an oxygen vacancy located in the (10-10) 180° domain wall of wurtzite-structure ZnO (the zigzag inversion boundary IDB*, charge +2, one defect per 201 Å² of wall, wall moving held flat) was studied in r2SCAN+rVV10 (remark: not checked against measurements), where its barrier for the same area of wall without the defect equals 2.947 eV. Within r2SCAN on r2SCAN+rVV10 geometries, Zr in place of Ga at the 180° domain wall on (10-10) in wurtzite GaN (the zigzag inversion boundary IDB*, charge +1, one defect per 99 Å² of wall, wall moving held flat) (remark: not checked against measurements) is found to have a barrier for the same area of wall without the defect of 3.418 eV. Y in place of Hf at the 180° domain wall on (010) in polar orthorhombic (Pca21) HfO2 (with the tetragonal pattern reversed and the polar layers in register, which is locally Pbca, charge -1, defect at (0, 0, 0) of the non-polar parent's cell, one defect per 53 Å² of wall, wall moving with oxygen staying in its cation tetrahedron) was studied in PBEsol on r2SCAN+rVV10 geometries (remark: not checked against measurements), where its barrier for the same area of wall without the defect equals 1.937 eV. Within LDA on r2SCAN+rVV10 geometries, 180° domain wall on (010) in ferroelectric orthorhombic Pca2_1 Hf0.5Zr0.5O2 with Be substituted for Hf at the wall (with the tetragonal pattern reversed and the polar layers in register, which is locally Pbca, cations ordered in planes that alternate along c, charge -2, defect at (0, 0, 0) of the non-polar parent's cell, one defect per 53 Å² of wall, wall moving with oxygen crossing the cation plane) (remark: not checked against measurements) is found to have a barrier for the same area of wall without the defect of 0.766 eV. Within r2SCAN on r2SCAN+rVV10 geometries, 180° domain wall on (010) in ferroelectric orthorhombic Pca2_1 Hf0.5Zr0.5O2 with Y substituted for Hf at the wall (with the tetragonal pattern reversed and the polar layers in register, which is locally Pbca, cations ordered in planes that alternate along c, charge -1, defect at (0, 0, 0) of the non-polar parent's cell, one defect per 53 Å² of wall, wall moving with oxygen crossing the cation plane) (remark: not checked against measurements) is found to have a barrier for the same area of wall without the defect of 0.774 eV. an O vacancy at the 180° domain wall on (010) in polar orthorhombic (Pca2₁) HfO2 (with the tetragonal pattern reversed and the polar layers in register, which is locally Pbca, charge +1, defect at (0.25, 0.75, 0.25) of the non-polar parent's cell, 3-fold O site, one defect per 53 Å² of wall, wall moving with oxygen crossing the cation plane) was studied in PBEsol on r2SCAN+rVV10 geometries (remark: not checked against measurements), where its barrier for the same area of wall without the defect equals 0.806 eV. Within HSE06 on r2SCAN+rVV10 geometries, (Al_Hf, V_O) defect pair at the 180° domain wall parallel to (010) in the polar orthorhombic Pca2₁ phase of HfO2 (with the tetragonal pattern reversed and the polar layers in register, which is locally Pbca, charge +1, defect at (0, 0, 0) and (0.25, -0.25, -0.25) of the non-polar parent's cell, 3-fold O site, one defect per 53 Å² of wall, wall moving with oxygen staying in its cation tetrahedron) (remark: not checked against measurements) is found to have a barrier for the same area of wall without the defect of 1.934 eV. Si in place of Al at the 180° domain wall on (11-20) in wurtzite AlN (the armchair inversion boundary, charge +1, one defect per 107 Å² of wall, wall moving held flat) was studied in r2SCAN on r2SCAN+rVV10 geometries (remark: not checked against measurements), where its barrier for the same area of wall without the defect equals 2.048 eV. 180° domain wall on (100) in ferroelectric orthorhombic Pca2_1 HfO2 with La substituted for Hf at the wall (with the tetragonal pattern reversed and the polar layers in register, charge -1, defect at (0, 0, 0) of the non-polar parent's cell, one defect per 51 Å² of wall, wall moving with oxygen crossing the cation plane) was studied in LDA on r2SCAN+rVV10 geometries (remark: not checked against measurements), where its barrier for the same area of wall without the defect equals 0.124 eV. O-bound H⁺ at the 180° DW on (010) in o-HfO2 (Pca2_1) (with the tetragonal pattern reversed and the polar layers in register, which is locally Pbca, charge +1, defect at (0.25, 0.25, 0.25) of the non-polar parent's cell, 4-fold O site, one defect per 53 Å² of wall, wall moving with oxygen staying in its cation tetrahedron) was studied in LDA on r2SCAN+rVV10 geometries (remark: not checked against measurements), where its barrier for the same area of wall without the defect equals 1.975 eV. H_N at the 180° (11-20) domain wall in wurtzite AlN (the armchair inversion boundary, charge +2, one defect per 107 Å² of wall, wall moving held flat) was studied in r2SCAN+rVV10 (remark: not checked against measurements), where its barrier for the same area of wall without the defect equals 2.042 eV. Within LDA on r2SCAN+rVV10 geometries, Sn_Al at the 180° (10-10) domain wall in wurtzite AlN (the zigzag inversion boundary IDB*, charge +1, one defect per 93 Å² of wall, wall moving held flat) (remark: not checked against measurements) is found to have a barrier for the same area of wall without the defect of 2.976 eV. Within r2SCAN on r2SCAN+rVV10 geometries, 180° domain wall on (100) in ferroelectric orthorhombic Pca2_1 HfO2 with Ta substituted for Hf at the wall (with the tetragonal pattern kept and the polar layers in register, charge +1, defect at (0, 0, 0) of the non-polar parent's cell, one defect per 51 Å² of wall, wall moving with oxygen staying in its cation tetrahedron) (remark: not checked against measurements; depends on the cell's width) is found to have a barrier for the same area of wall without the defect of 0.321 eV. Within HSE06 on r2SCAN+rVV10 geometries, 180° domain wall on (110) in ferroelectric orthorhombic Pca2_1 Hf0.5Zr0.5O2 with Al substituted for Hf at the wall (with the tetragonal pattern reversed and the polar layers in register, cations ordered in planes that alternate along c, charge -1, defect at (0, 0, 0) of the non-polar parent's cell, one defect per 74 Å² of wall, wall moving with oxygen crossing the cation plane) (remark: not checked against measurements; depends on the cell's width) is found to have a barrier for the same area of wall without the defect of 0.283 eV. Within r2SCAN on r2SCAN+rVV10 geometries, Be in place of Al at the 180° domain wall on (10-10) in wurtzite AlN (the zigzag inversion boundary IDB*, charge -1, one defect per 185 Å² of wall, wall moving held flat) (remark: not checked against measurements) is found to have a barrier for the same area of wall without the defect of 6.017 eV. 180° domain wall on (100) in ferroelectric orthorhombic Pca2_1 ZrO2 with Y substituted for Zr at the wall (with the tetragonal pattern kept and the polar layers in register, charge -1, defect at (0, 0, 0) of the non-polar parent's cell, one defect per 51 Å² of wall, wall moving with oxygen staying in its cation tetrahedron) was studied in PBEsol on r2SCAN+rVV10 geometries (remark: not checked against measurements; depends on the cell's width), where its barrier for the same area of wall without the defect equals 0.198 eV.